DFT results

AlAs₀.₀₆₂₅P₀.₉₃₇₅/Al₀.₆₈₇₅Ga₀.₃₁₂₅As₀.₁₂₅P₀.₈₇₅ heterojunction, (110) orientation, at the in-plane lattice constant of GaP
functional: HSE06 with spin–orbit coupling
conduction band discontinuity ΔEc (positive if higher in the second layer): 0.176 eV
valence band discontinuity ΔEv (positive if higher in the first layer): -0.236 eV
theoretical band gap of the first layer: 2.119 eV
theoretical band gap of the second layer: 2.059 eV